Computed values

1. cubic La₂Zr₂O₇ (lanthanum zirconate) in Fd3̄m, cubic: HSE06+BSE (remark: doubtful) lowest direct exciton binding energy 0.580 eV, 589 nm refractive index with excitonic contributions included 2.086
2. monoclinic K₂H₂Se in C2/c, monoclinic: HSE06+BSE lowest direct exciton binding energy 1.046 eV, energy of the first bright exciton 3.396 eV, 589 nm refractive index with excitonic contributions included 2.205
3. cubic LaInF₆ in Fm3̄m, cubic, (001)-plane biaxial strain: +2%: HSE06+BSE (remark: doubtful) lowest direct exciton binding energy 2.493 eV, energy of the first bright exciton 5.840 eV, 589 nm refractive index with excitonic contributions included 1.472
4. trigonal MgCd₂F₆ in P3̄1m, trigonal: HSE06+BSE lowest direct exciton binding energy 1.204 eV, energy of the first bright exciton 5.074 eV, 589 nm refractive index with excitonic contributions included 1.604
5. LiZnPO4 in I-4: HSE06+BSE lowest direct exciton binding energy 1.387 eV, energy of the first bright exciton 5.769 eV, 589 nm refractive index with excitonic contributions included 1.651
6. trigonal ScF₃ (scandium fluoride) in P3̄m1, trigonal: HSE06+BSE lowest direct exciton binding energy 1.746 eV, energy of the first bright exciton 6.502 eV, 589 nm refractive index with excitonic contributions included 1.673 [experiment: ScF3 (Pm-3m): refractive index 1.401 (at 589 nm, only one index listed)]
7. h-BN in P63/mmc, +1.5% shear strain between [1-100] and [0001]: HSE06+BSE lowest direct exciton binding energy 0.852 eV, energy of the first bright exciton 5.221 eV, 589 nm refractive index with excitonic contributions included 2.183 [experiment: unstrained BN (hexagonal, P63/mmc): exciton binding energy 130 meV, refractive index 1.8]
8. cubic AgIn₂AlF₆ in Fm3̄m, cubic: HSE06+BSE lowest direct exciton binding energy 1.536 eV
9. cubic SnHfF₆ in Fm3̄m, cubic: HSE06+BSE lowest direct exciton binding energy 0.843 eV, energy of the first bright exciton 4.997 eV, 589 nm refractive index with excitonic contributions included 1.628
10. wolframite-type GaTaO4 in P2/c, -2.4% biaxial strain in the (001) plane: G0W0+BSE lowest direct exciton binding energy 0.506 eV, 589 nm refractive index with excitonic contributions included 2.196
11. rhombohedral K₂H₆SiO₆ in R3̄, rhombohedral: HSE06+BSE lowest direct exciton binding energy 1.155 eV, energy of the first bright exciton 5.979 eV, 589 nm refractive index with excitonic contributions included 1.619
12. cubic RbLuRuH₆ in F4̄3m, cubic: HSE06+BSE (remark: doubtful) lowest direct exciton binding energy 0.912 eV, energy of the first bright exciton 3.012 eV, 589 nm refractive index with excitonic contributions included 2.436
13. monoclinic Ca₂VAsO₇ in Cm, monoclinic: HSE06+BSE lowest direct exciton binding energy 2.538 eV, energy of the first bright exciton 3.456 eV, 589 nm refractive index with excitonic contributions included 1.873
14. Zr3GeO8 in I-42m, +2.25% shear strain between [001] and [110]: HSE06+BSE lowest direct exciton binding energy 0.562 eV, energy of the first bright exciton 5.493 eV, 589 nm refractive index with excitonic contributions included 2.236
15. calcite (calcium carbonate), under an applied pressure of 16 GPa: HSE06+BSE lowest direct exciton binding energy 2.850 eV, energy of the first bright exciton 6.185 eV, 589 nm refractive index with excitonic contributions included 1.766 [experiment: CaCO3 (calcite, R-3c) at ambient pressure: refractive index 1.6 (at 589 nm, single value)]
16. CsBeCl3 in C2/m: HSE06+BSE lowest direct exciton binding energy 1.041 eV, energy of the first bright exciton 6.276 eV, 589 nm refractive index with excitonic contributions included 1.758
17. double perovskite Ba₂ScTaO₆ in Fm3̄m, cubic: HSE06+BSE lowest direct exciton binding energy 0.437 eV, 589 nm refractive index with excitonic contributions included 2.247
18. cubic GeF₄ (germanium tetrafluoride) in I4̄3m, cubic: HSE06+BSE lowest direct exciton binding energy 3.803 eV, energy of the first bright exciton 5.413 eV, 589 nm refractive index with excitonic contributions included 1.416
19. tetragonal BeCN₂ in I4̄m2, tetragonal, uniaxial strain ∥ [001]: -2%: HSE06+BSE (remark: doubtful: the reference from which the result counts may be unsound) lowest direct exciton binding energy 1.185 eV
20. Ra2LaPO6 in Fm-3m: HSE06+BSE (remark: doubtful) lowest direct exciton binding energy 0.914 eV, 589 nm refractive index with excitonic contributions included 2.111
21. rhombohedral ZnSnF₆ (zinc hexafluorostannate) in R3̄, rhombohedral: HSE06+BSE lowest direct exciton binding energy 1.208 eV, 589 nm refractive index with excitonic contributions included 1.553
22. zircon-type lutetium phosphate, under an applied pressure of 4 GPa: HSE06+BSE (remark: doubtful) lowest direct exciton binding energy 2.270 eV, energy of the first bright exciton 5.994 eV, 589 nm refractive index with excitonic contributions included 1.870 [experiment: LuPO4 (I41/amd) at ambient pressure: refractive index 1.855 (at 589 nm, along c)]
23. tetragonal CaPbF₄ in P4/mmm, tetragonal: HSE06+BSE lowest direct exciton binding energy 1.089 eV, energy of the first bright exciton 4.926 eV, 589 nm refractive index with excitonic contributions included 1.815
24. CaO (quicklime), +3% uniaxial deformation along [110], cell otherwise fixed: HSE06+BSE lowest direct exciton binding energy 0.480 eV, energy of the first bright exciton 5.060 eV, 589 nm refractive index with excitonic contributions included 2.013 [experiment: unstrained CaO (cubic, Fm-3m): refractive index 1.837 (293 K)]